Formula & Space group & System & Functional & Remark & Formation energy [eV] \\
\hline
Bi₂O₂Se & I4/mmm & neutral Bi monovacancy (VBi), 25-atom host supercell, chemical potentials taken from the elemental phases & PBE & doubtful: it includes the strain energy of another functional's geometry & 4.02 \\
ordered Sb₂Se₁.₅Te₁.₅ & Pm & neutral antisite Te on the Se sublattice (TeSe) (site 1 of 6), 40-atom host supercell, chemical potentials taken from the elemental phases & PBE+D3(BJ) & - & 0.25 \\
GeSi₂O₆ & C2 & neutral Ge monovacancy (VGe), 36-atom host supercell, chemical potentials taken from the elemental phases & SevenNet-0 (machine-learned potential) & - & 12.51 \\
Sr₂NbTiO₆ & P4/mmm & neutral O monovacancy (VO) (next to 2 Nb), 30-atom host supercell, chemical potentials taken from the elemental phases & r2SCAN & - & 6.69 \\
Zr₂CS MAX phase & P6₃/mmc & neutral C monovacancy (VC), 32-atom host supercell, chemical potentials taken from the elemental phases & r2SCAN+rVV10 & doubtful: it includes the strain energy of another functional's geometry & 3.44 \\
ordered Ga₀.₅Al₀.₅P & R3m & neutral antisite Ga on the P sublattice (GaP) (next to 1 Al and 3 Ga), 28-atom host supercell, chemical potentials taken from the elemental phases & PBE & doubtful: it includes the strain energy of another functional's geometry & 3.18 \\
ordered Mg₀.₂Zn₀.₈O & Cm & neutral antisite Mg on the Zn sublattice (MgZn) (site 1 of 4), 30-atom host supercell, chemical potentials taken from the elemental phases & PBE & - & -2.45 \\
ordered Cs₀.₇₅Rb₀.₂₅Br₀.₅I₀.₅ & R3̄m & neutral I monovacancy (VI), 32-atom host supercell, chemical potentials taken from the elemental phases & r2SCAN & doubtful: it includes the strain energy of another functional's geometry & 3.94 \\